DFT results

1. SnZnTe2 (tin zinc telluride), atomically thin sheet: LAK mean electron effective mass 0.35 electron masses
2. Nb2O5 (Pmmn), +1.5% biaxial strain in the (010) plane: DFT (PBE) mean electron effective mass 0.73 electron masses [experiment: unstrained Nb2O5 (phase not stated): electron mass 3 m_e (density-of-states)]
3. tetragonal tungsten(VI) oxide (P4/ncc, no. 130): WC mean electron effective mass 0.25 electron masses [experiment: WO3 (P21/c): electron mass 0.9 m_e (298 K, approximate value)]
4. rhombohedral Ga5P3As2 (R3m, no. 160): DFT (PBEsol) mean electron effective mass 0.12 electron masses
5. Zn2HfSiO6 (R3), at 4 GPa: rev-vdW-DF2 mean electron effective mass 0.37 electron masses
6. trigonal GeSi2 (P3m1, no. 156), +2% uniaxial strain along [0001]: PW91 mean electron effective mass 0.29 electron masses
7. rhombohedral NaSbO3 (sodium antimonate) (R-3, no. 148), on the lattice of NaBiO3: DFT (PBEsol) mean electron effective mass 0.36 electron masses
8. InTaS2Se2 (Pm): r2SCAN+rVV10 (remark: doubtful: the gap is so narrow that the bands may be inverted) mean electron effective mass 0.68 electron masses
9. orthorhombic AlIn2PAs2 (Imm2, no. 44): DFT (PBEsol) mean electron effective mass 0.05 electron masses
10. orthorhombic SiO2 (silicon dioxide) (Fddd, no. 70), +0.5% biaxial strain in the (001) plane: r2SCAN meta-GGA mean electron effective mass 0.52 electron masses [experiment: SiO2 (amorphous): electron mass 0.5 m_e (film, tunnelling effective mass, thermally grown thin oxide, Fowler-Nordheim tunnelling)]
11. BaBrI, atomically thin sheet: PW91 mean electron effective mass 0.83 electron masses
12. rhombohedral LiBiTi2O6 (lithium bismuth titanium oxide) (R3, no. 146), -2% biaxial strain in the (0001) plane: r2SCAN meta-GGA (remark: doubtful) mean electron effective mass 1.76 electron masses